crystal, space group, case, theory, remark, ΔE_sub [eV]
YB, R-3m, "Ga substituting for B, 1 in 14", PET-MAD-S 1.6 (machine-learned potential), -, 0.70
LaZr4Se8, R-3m, "Ti substituting for Zr (site 2 of 2), 1 in 16", r2SCAN, -, 0.82
Cr1 Pt5, Amm2, "Mo replacing Cr, 1 in 6", PBEsol, -, -0.73
cubic BaMoO3, -, "Si replacing Mo, 1 in 8", PET-OMAD-S (machine-learned potential), -, -0.61
γ-titanium aluminide, -, "Y replacing Ti, 1 in 16", r2SCAN+SOC, -, 1.09
ScNi2Sb, Fm-3m, "Si substituting for Sb, 1 in 8", PET-OMAD-S (machine-learned potential), -, -0.64
Mo3 O8 Zn2, P6_3mc, "Mn replacing Zn (6-fold site), 1 in 4", LDA, doubtful: it includes the strain energy of another functional's geometry, -0.10
YAg2Si2, I4/mmm, "Sr substituting for Y, 1 in 5", r2SCAN+rVV10, -, 0.63
PZT 50/50, Cm, "Sb replacing Zr, 1 in 4", r2SCAN, -, 7.80
TiSi2, P3212, "Ta substituting for Ti, 1 in 9", HSE06, -, -0.11
As3 Ga1 In3 Sb1, Pmm2, "Si replacing As (next to 2 Ga and 2 In), 1 in 12", PET-OMAD-S (machine-learned potential), -, 1.06
B2 K1 O6 Sb1, R-3, "P replacing Sb, 1 in 4", r2SCAN, doubtful: two programs disagree under PBEsol, -0.47
Ni3AuInBi, P3m1, "Cd substituting for In, 1 in 6", PBEsol, -, 0.24
Cu9 Pd1 Rh2, P4/mmm, "Au replacing Cu (site 3 of 4), 1 in 36", r2SCAN, -, 0.20
Co1 Ir3 La2 Si4, P-4m2, "Zr replacing La, 1 in 6", GAM, -, -0.34
BaYB12, P4/mmm, "Ga substituting for B (site 1 of 3), 1 in 24", AM05, doubtful: it includes the strain energy of another functional's geometry, 2.50
Cr3Si-type Nb3Pt, -, "vanadium replacing Pt, 1 in 8", r2SCAN, -, 1.09
MgYAu2, P63/mmc, "In substituting for Mg, 1 in 8", AM05, doubtful: it includes the strain energy of another functional's geometry, 0.15
Ca3 Hf4 O12 Sr1, Pm, "In replacing Ca (site 2 of 3), 1 in 6", r2SCAN, -, 5.35
As2 Ca1 Ni2 Y1, P-3m1, "Na replacing Ca, 1 in 4", HSE06, -, 1.93
B2 Rh5 Sc2 Ti1, P4/mbm, "C replacing B, 1 in 8", BLYP, doubtful: it includes the strain energy of another functional's geometry, 1.98
magnesium hexafluorotitanate, Fm-3m, "Au replacing Mg, 1 in 8", r2SCAN, -, 9.50
Ga1 La5 Ru2, Fmmm, "Lu replacing La (site 1 of 3), 1 in 20", rev-vdW-DF2, doubtful: it includes the strain energy of another functional's geometry, -0.39
Ir1 Nb1 Sr1, P4/nmm, "Hf replacing Nb, 1 in 8", vdW-DF-cx, doubtful: it includes the strain energy of another functional's geometry, -0.88
rubidium hexaiodopalladate, Fm-3m, "K replacing Rb, 1 in 8", PBEsol, -, 0.17
Al1 In3 N3 P1, P3m1, "C replacing N (next to 1 Al), 1 in 12", optPBE-vdW, doubtful: it includes the strain energy of another functional's geometry, 2.22
S1 Te1 W1, -, "As replacing Te in a sheet, 1 in 12", r2SCAN+rVV10, -, 0.81
K2HfTaO6, Fm-3m, "Cs substituting for K, 1 in 8", TM, doubtful: it includes the strain energy of another functional's geometry, 1.01
FeAl3Si2, Pbcn, "Co substituting for Fe, 1 in 4", r2SCAN, -, -0.33
YbNi4B, P6/mmm, "Pd substituting for Ni (6-fold site), 1 in 24", r2SCAN, doubtful: it includes the strain energy of another functional's geometry, -0.54
C3 Nb1 Ta1 W2, R3m, "Si replacing C (site 3 of 3), 1 in 12", r2SCAN, -, 3.14
C2 In2 V1 Zr3, P3m1, "P replacing C (next to 3 V and 3 Zr), 1 in 8", r2SCAN, "doubtful: the cells may be in different spin or electronic states, so their differences needn't come from the stated change", -0.64